## RhRu4 (R-3m)
DFT (PBEsol) results
remark: doubtful
average DOS within approximately ±0.2 eV of the Fermi level: 1.072 states/eV per atom

## monoclinic FeCo (C2/m)
DFT (PBE) results
formation enthalpy: 0.0 eV per atom

## Hf2Ti3B2C3 (Cm)
DFT (PBE) results
unit-cell parameter a: 10.12 angstrom
b: 4.563 angstrom
length of lattice vector c: 7.181 angstrom
D_calc: 7.872 g/cm^3
avg. NN distance rNN: 2.207 angstrom
conventional-cell β: 134.7 deg

## trigonal HgSe (P3221)
GW (G₀W₀@PBE) results
calculated minimum direct energy gap: 1.970 eV
expt.: HgSe (F-43m): band gap = 0.0 eV (zero-gap material)

## In2GeSiO7 (Cm)
revPBE results
remark: doubtful: it includes the strain energy of another functional's geometry
formation enthalpy: -1.7 eV per atom

## tetragonal SnHgK2Cl6 (P4/mmm)
DFT (PBE) results
formation enthalpy: -1.3 eV per atom

## cubic InF3 (Pm-3m), -2.4% isotropic strain within the (001) plane
GW (G₀W₀@PBE) results
calculated energy gap: 7.9 eV
expt.: unstrained InF3 (R-3c): band gap = 8.2 eV

## Fe2CoPt3Ni2 (Pmm2)
MACE-MPA-0 (machine-learned potential) results
remark: without LO-TO splitting
highest phonon wavenumber at q = 0 (without LO–TO splitting): 244 1/cm

## rhombohedral NbTaC2 (R-3m), +3% axial strain in the [11-20] direction
PET-OMat-S (machine-learned potential) results
strain energy: 11.86 meV atom⁻¹
σ (uniaxial, tension positive): 11.21 GPa

## trigonal MgBa2Br6 (P-3m1)
DFT (PBE) results
formation enthalpy: -1.9 eV per atom

## cubic SnPtCdLi (F-43m), cell parameters taken from LiMgPtSn
WC+SOC results
average DOS within approximately ±0.2 eV of the Fermi level: 0.259 states/eV per atom
avg. Fermi velocity vF: 9.498 10⁵ m/s

## CsScOS (Pmm2)
MACE-MPA-0 (machine-learned potential) results
volume: 28 Å^3/atom

## rhombohedral Al2GaB2N5 (R3m), cell parameters taken from InAl2B2N5
r2SCANh results
calculated minimum direct energy gap: 4.156 eV

## trigonal BeZnSeTe (P3m1)
r2SCAN meta-GGA results
calculated minimum direct energy gap: 1.843 eV

## Sr2AlSbO6 (Fm-3m)
DFT (PBE) results
static dielectric constant κ: 21

## CoPt3Ni2Cu6 (Pmm2), +1.2% biaxial strain in the (100) plane
DFT (PBEsol) results
calculated energy gap: 0.0 eV